First-principles data

c-boron nitride, Pt_{B} / DD-RSH-CAM (remark: a charge may not be stable) / highest thermodynamically stable charge state 3 e